Computed values

Cr5Ge3 (space group I4/mcm)
functional: r2SCAN
a-axis thermal pressure coefficient at 300 K: 4.3 MPa/K
compressive thermal stress along b per unit temperature rise in a fixed cell at 300 K: 4.3 MPa/K
thermal pressure slope ∂P_th/∂T along c at 300 K: 4.3 MPa/K

barium strontium oxide BaSrO2 (space group No. 166)
functional: r2SCAN
a-axis thermal pressure coefficient at 300 K: 3.4 MPa/K
compressive thermal stress along b per unit temperature rise in a fixed cell at 300 K: 3.4 MPa/K
thermal pressure slope ∂P_th/∂T along c at 300 K: 3.4 MPa/K

chromium tin nitride Cr3SnN (space group No. 115)
functional: r2SCAN
a-axis thermal pressure coefficient at 300 K: 3.4 MPa/K
compressive thermal stress along b per unit temperature rise in a fixed cell at 300 K: 3.4 MPa/K
thermal pressure slope ∂P_th/∂T along c at 300 K: 4.5 MPa/K

LaPdIn (space group P-62m)
functional: r2SCAN
a-axis thermal pressure coefficient at 300 K: 3.4 MPa/K
compressive thermal stress along b per unit temperature rise in a fixed cell at 300 K: 3.4 MPa/K
thermal pressure slope ∂P_th/∂T along c at 300 K: 3.3 MPa/K

strontium palladium phosphide SrPd2P2 (space group No. 139)
functional: r2SCAN
a-axis thermal pressure coefficient at 300 K: 6.1 MPa/K
compressive thermal stress along b per unit temperature rise in a fixed cell at 300 K: 6.1 MPa/K
thermal pressure slope ∂P_th/∂T along c at 300 K: 5.9 MPa/K

alpha-Ta2C (space group No. 164)
functional: r2SCAN
a-axis thermal pressure coefficient at 300 K: 3.5 MPa/K
compressive thermal stress along b per unit temperature rise in a fixed cell at 300 K: 3.5 MPa/K
thermal pressure slope ∂P_th/∂T along c at 300 K: 3.5 MPa/K

vanadium carbide V2C (space group No. 164)
functional: r2SCAN
a-axis thermal pressure coefficient at 300 K: 3.9 MPa/K
compressive thermal stress along b per unit temperature rise in a fixed cell at 300 K: 3.9 MPa/K
thermal pressure slope ∂P_th/∂T along c at 300 K: 3.4 MPa/K

2H-YCuO2 (space group No. 194)
functional: r2SCAN
a-axis thermal pressure coefficient at 300 K: 0.95 MPa/K
compressive thermal stress along b per unit temperature rise in a fixed cell at 300 K: 0.95 MPa/K
thermal pressure slope ∂P_th/∂T along c at 300 K: 0.73 MPa/K

delafossite CoPtO2
functional: r2SCAN+U
a-axis thermal pressure coefficient at 300 K: 4.0 MPa/K
compressive thermal stress along b per unit temperature rise in a fixed cell at 300 K: 4.0 MPa/K
thermal pressure slope ∂P_th/∂T along c at 300 K: 4.0 MPa/K

AgCd2InS4 (space group I-42m)
functional: r2SCAN+rVV10
a-axis thermal pressure coefficient at 300 K: 0.61 MPa/K
compressive thermal stress along b per unit temperature rise in a fixed cell at 300 K: 0.61 MPa/K
thermal pressure slope ∂P_th/∂T along c at 300 K: 0.53 MPa/K

FeCo3 (space group P4/mmm)
functional: r2SCAN
a-axis thermal pressure coefficient at 300 K: 5.0 MPa/K
compressive thermal stress along b per unit temperature rise in a fixed cell at 300 K: 5.0 MPa/K
thermal pressure slope ∂P_th/∂T along c at 300 K: 4.7 MPa/K

strontium gallium selenide SrGa2Se4 (space group No. 66)
functional: r2SCAN+rVV10
a-axis thermal pressure coefficient at 300 K: 1.3 MPa/K
compressive thermal stress along b per unit temperature rise in a fixed cell at 300 K: 1.4 MPa/K
thermal pressure slope ∂P_th/∂T along c at 300 K: 1.4 MPa/K